zincblende aluminum monophosphide (space group F-43m, cubic) was studied in rSCAN (remark: without LO-TO splitting), where its highest phonon wavenumber at q = 0 (without LO–TO splitting) equals 440 cm-1. As measured, AlP (F-43m) has a zone-centre TO phonon of 54.5 meV, or 440 cm⁻¹ (zincblende).
Within MACE-MPA-0 (machine-learned potential), LuAlNb2O8 (space group Cm, monoclinic) (remark: without LO-TO splitting) is found to have a highest phonon wavenumber at q = 0 (without LO–TO splitting) of 871 cm-1.
Within DFT-r2SCAN, hexagonal close-packed zirconium (remark: without LO-TO splitting) is found to have a highest phonon wavenumber at q = 0 (without LO–TO splitting) of 144 cm-1.
ordered Sn0.5Si0.5C (space group P3m1, trigonal) ((0001) in-plane biaxial strain of -0.75%) was studied in MACE-MPA-0 (machine-learned potential) (remark: without LO-TO splitting), where its highest phonon wavenumber at q = 0 (without LO–TO splitting) equals 710 cm-1.
HfSi2C2Sn (space group P3m1, trigonal) was studied in MACE-MPA-0 (machine-learned potential) (remark: without LO-TO splitting), where its highest phonon wavenumber at q = 0 (without LO–TO splitting) equals 742 cm-1.
Within DFT-PBEsol, Ag2CO3 (space group P21/m) (+1.5% biaxial strain in the (100) plane) (remark: without LO-TO splitting) is found to have a highest phonon wavenumber at q = 0 (without LO–TO splitting) of 1489 cm-1.
GeGa2Te4 (space group I-4m2) was studied in PET-OMAD-S (machine-learned potential) (remark: without LO-TO splitting), where its highest phonon wavenumber at q = 0 (without LO–TO splitting) equals 192 cm-1.
RuCoNi2Si8 (space group Cmmm) was studied in GFN1-xTB (tight binding) (remark: without LO-TO splitting), where its highest phonon wavenumber at q = 0 (without LO–TO splitting) equals 335 cm-1.
ordered Mg0.5Hg0.5S (space group R3m, rhombohedral) was studied in PBE+D3 (remark: without LO-TO splitting), where its highest phonon wavenumber at q = 0 (without LO–TO splitting) equals 343 cm-1.
ordered Ta0.5Nb0.5N (space group P3m1, trigonal) was studied in PET-OMAD-S (machine-learned potential) (remark: without LO-TO splitting), where its highest phonon wavenumber at q = 0 (without LO–TO splitting) equals 623 cm-1.
zirconium monosilicide (ZrSi) (space group Cmmm, orthorhombic) (keeping the TiSi lattice) was studied in DFT-PBE (remark: without LO-TO splitting), where its highest phonon wavenumber at q = 0 (without LO–TO splitting) equals 430 cm-1.
Within TPSS, cubic perovskite SnHfO3 (remark: without LO-TO splitting) is found to have a highest phonon wavenumber at q = 0 (without LO–TO splitting) of 595 cm-1.
Within GFN1-xTB (tight binding), 4H-metallic silver (space group P63/mmc, hexagonal) (remark: without LO-TO splitting) is found to have a highest phonon wavenumber at q = 0 (without LO–TO splitting) of 165 cm-1.
NaTiO3 (space group P4mm) was studied in PW91 (remark: without LO-TO splitting), where its highest phonon wavenumber at q = 0 (without LO–TO splitting) equals 768 cm-1.
Within PET-OMAD-S (machine-learned potential), NbTa5C6 (space group P-3m1, trigonal) (remark: without LO-TO splitting) is found to have a highest phonon wavenumber at q = 0 (without LO–TO splitting) of 695 cm-1.
1T-NiTe2 (space group P-3m1) (-2% biaxial strain in the (0001) plane) was studied in PBE+D3(BJ) (remark: without LO-TO splitting), where its highest phonon wavenumber at q = 0 (without LO–TO splitting) equals 230 cm-1.